First-principles data

According to SevenNet-0 (machine-learned potential), Ba3HgN2O (P4/mmm) (remark: without LO-TO splitting) has a highest optical phonon frequency at Γ of 595 cm^-1.
At the r²SCAN+D3(BJ) level, YAl3O6 (R3) (remark: without LO-TO splitting) shows a highest optical phonon frequency at Γ of 775 cm^-1.
At the SevenNet-l3i5+D3(BJ) (machine-learned potential) level, PGaO2S (P4mm) (remark: without LO-TO splitting) shows a highest optical phonon frequency at Γ of 568 cm^-1.
At the DFT (r2SCAN) level, CdPb3Te4 (Pmm2) (remark: without LO-TO splitting) shows a highest optical phonon frequency at Γ of 121 cm^-1.
According to DFT (LDA), CdI2-type SnSe2 (+4.5% shear, axes [11-20] and [1-100]) (remark: without LO-TO splitting) has a highest optical phonon frequency at Γ of 246 cm^-1.
At the DFT (PBEsol) level, GaSbAs2 (R-3m) (at the lattice parameters of GaAlAs2) (remark: without LO-TO splitting) shows a highest optical phonon frequency at Γ of 210 cm^-1.
At the DFT (PBEsol) level, Ga2NSb (Pmc2_1) (-1.2% strain applied along the [100] axis) (remark: without LO-TO splitting) shows a highest optical phonon frequency at Γ of 553 cm^-1.
According to hybrid DFT (HSE06), MgPd2Ga (P4/mmm) (remark: doubtful: it relaxed to a cell whose proportions differ from the given one's by over 8%; without LO-TO splitting) has a highest optical phonon frequency at Γ of 278 cm^-1.
At the DFT (PBEsol) level, LuScGe2 (Amm2) (remark: without LO-TO splitting) shows a highest optical phonon frequency at Γ of 250 cm^-1.
According to DFT (PBEsol), K3InI4 (I4/mmm) (+2% strain applied along the [100] axis) (remark: without LO-TO splitting) has a highest optical phonon frequency at Γ of 113 cm^-1.
At the DFT (PBEsol) level, Ti3VC2Si2 (P3m1) (remark: without LO-TO splitting) shows a highest optical phonon frequency at Γ of 664 cm^-1.
At the DFT (PBEsol) level, InGa4Sb5 (R3m) (remark: without LO-TO splitting) shows a highest optical phonon frequency at Γ of 214 cm^-1.
According to DFT (r2SCAN), TiSiC2 (P63mc) (remark: without LO-TO splitting) has a highest optical phonon frequency at Γ of 815 cm^-1.
At the rVV10 level, SnZnO2 (P6_3mc) (remark: without LO-TO splitting) shows a highest optical phonon frequency at Γ of 473 cm^-1.
At the DFT (PBEsol) level, AlVO4 (Cmcm) (remark: without LO-TO splitting) shows a highest optical phonon frequency at Γ of 976 cm^-1.
At the PET-MAD-S 1.6 (machine-learned potential) level, BAl6P6As (R3m) (remark: without LO-TO splitting) shows a highest optical phonon frequency at Γ of 700 cm^-1.
According to DFT (PBEsol), LiCdIrH6 (F-43m) (remark: without LO-TO splitting) has a highest optical phonon frequency at Γ of 2111 cm^-1.
According to hybrid DFT (HSE06), Rb2PdOSe (Imm2) (+5.4% shear, axes [010] and [001]) (remark: without LO-TO splitting) has a highest optical phonon frequency at Γ of 424 cm^-1.
At the hybrid DFT (HSE06) level, Cu3O (P6_322) (at the lattice parameters of Cu3N) (remark: without LO-TO splitting) shows a highest optical phonon frequency at Γ of 221 cm^-1.
At the DFT (PBEsol) level, SrCaAl2Si2O8F2 (C2) ((010) biaxial strain, ε_∥ = -2.25%, ε_⊥ = 0) (remark: without LO-TO splitting) shows a highest optical phonon frequency at Γ of 972 cm^-1.
At the PET-MAD-S 1.6 (machine-learned potential) level, CaInSnH (P3m1) (remark: without LO-TO splitting) shows a highest optical phonon frequency at Γ of 1246 cm^-1.
According to hybrid DFT (HSE06), AlNi2Cu3 (P6/mmm) (remark: without LO-TO splitting) has a highest optical phonon frequency at Γ of 396 cm^-1.
According to DFT (r2SCAN), KNa2P (Pmmn) (+0.75% biaxial strain in the (001) plane) (remark: without LO-TO splitting) has a highest optical phonon frequency at Γ of 234 cm^-1.
At the DFT (PBEsol) level, Sc2InAlN4 (C2/m) (remark: without LO-TO splitting) shows a highest optical phonon frequency at Γ of 650 cm^-1.